Simulation summary

Formula	Case	Method	Remark	Result
gas-phase dissociative ionization e⁻ + SiCl(NHMe) → SiCl⁺ + NHMe + 2 e⁻	-	r2SCAN-D4//ωB97X-D3(BJ)	not checked against measurements	0 K thermochemical threshold energy 11.55 eV
o-ZrO2 (Pca2₁, polar)	polar-phase (111) in-plane lattice, ε∥ = -1%, this phase in its lowest-energy epitaxial orientation	r2SCAN+rVV10	not checked against measurements	energy relative to the polar orthorhombic Pca2_1 film 0.0 meV per formula unit
B4 zinc oxide	Nb-for-Zn substitution, charge +3, atom: Zn with 3 O at 1.90 Å, 5.4 Å from the defect	r2SCAN	-	ground-state q_Bader(Zn) 1.23 e; defect-induced change in the Bader charge on zinc -0.04 e
(10-14) NiCl2 surface	reaction Ni* + 2 Cl* + HBr(g) → Ni vacancy + NiClBr(g) + HCl(g) at a top Ni atom (originally bonded to 5 Cl), periodic surface cell, 1.44 nm² in area	rev-vdW-DF2//r2SCAN+rVV10	r2SCAN+rVV10 missed its lab check on which materials etch	energy change of the overall reaction per etched atom 2.59 eV
the reaction Ti(N(CH3)2)4* → Ti(CH3NCH2)(N(CH3)2)3* + H* on Si-terminated C54-TiSi2(111)	-	optB88-vdW//rev-vdW-DF2	this method puts whole depositions too far uphill	surface reaction energy ΔE, each adsorbate in its own cell 0.30 eV
cubic gallium arsenide	complex of a H interstitial and a Si-for-Ga substitution, charge 0, C3v symmetry, atom: the defect's H, with 1 Si as neighbours	r2SCAN	-	highest local vibrational mode (LVM) frequency with only this atom allowed to move 1882 cm⁻¹; Einstein wavenumber along the intermediate principal axis (all other atoms fixed) 888 cm⁻¹; lowest principal Einstein frequency of the atom with the rest of the lattice held fixed 887 cm⁻¹
vitreous Ta2O5	reaction Ta-O + HF → Ta-F + H-O of one molecule with one Ta-O bond, one bond selected for low E_product, r = 1.89 Å, θ(Ta–O–Ta) = 151°, nearest neighbors of attacked Ta: 6 O, of leaving O: 2 Ta	r2SCAN+rVV10	this method missed its lab check on reaction energies; a learned potential made the glass; other bonds change too; the search is unsure in glasses with a metal; the molecule splits at another bond first; the attacked bond doesn't fully break	energy of the product minus that of the free molecule plus the empty glass -1.42 eV
the gas-phase reaction BF2Cl → BFCl + F	-	PBE0-D3(BJ)	not checked against measurements	enthalpy of bond dissociation at 298 K 683.4 kJ/mol; reaction entropy change at 298 K, 1 bar 147 J/(mol K)